DFT (PBEsol) gives the (100) surface of KNi2Se2 [I4/mmm] (7.8 Å film) a density of states within about 0.2 eV of the Fermi level of 1.039 states/eV per atom. DFT-LDA predicts that a two-dimensional (2D) nanosheet of NbSeTe [P6$_3$mc] (2 layers) has a density of states within about 0.2 eV of the Fermi level of 1.031 states/eV per atom. DFT (PBEsol) predicts that the (100) face of monoclinic CoGe [C2/m] (17.1 Å film) has a density of states within about 0.2 eV of the Fermi level of 0.667 states/eV per atom. DFT-LDA gives the (001) face of Ta$_2$NbGe$_6$ [C222] (6.8 Å film) a density of states within about 0.2 eV of the Fermi level of 0.965 states/eV per atom. DFT (PBEsol) gives the (100) face of ThCr2Si2-type CeIr$_2$Si$_2$ (4.1 Å film) a density of states within about 0.2 eV of the Fermi level of 1.583 states/eV per atom. DFT-LDA predicts that L11 NiCu [R$\bar{3}$m] (remark: doubtful) has a density of states within about 0.2 eV of the Fermi level of 0.834 states/eV per atom. DFT-LDA gives the (11-20) surface of NiCo2Ge2 [P3m1] (7.7 Å film) a density of states within about 0.2 eV of the Fermi level of 1.066 states/eV per atom. revPBE predicts that a slab model of the (001) surface of Ag$_2$Al$_3$ (about 10 Å thick (on the ordered crystal's own axes)) (remark: doubtful) has a density of states within about 0.2 eV of the Fermi level of 0.405 states/eV per atom. DFT (PBEsol) predicts that a slab model of the (100) surface of InBi (about 12 Å thick, with Sb for the outermost Bi) has a density of states within about 0.2 eV of the Fermi level of 0.437 states/eV per atom. r2SCAN meta-GGA predicts that a (010) film of Ta2O5 (about 13 Å thick, with Se for the outermost O) has a density of states within about 0.2 eV of the Fermi level of 0.388 states/eV per atom. DFT (PBE) predicts that the (100) face of GaSn [I$\bar{4}$m2] (13.9 Å film) has a density of states within about 0.2 eV of the Fermi level of 0.354 states/eV per atom. DFT (PBEsol) predicts that the (001) face of Pb [Fm$\bar{3}$m] (7.4 Å film) (remark: doubtful) has a density of states within about 0.2 eV of the Fermi level of 0.808 states/eV per atom.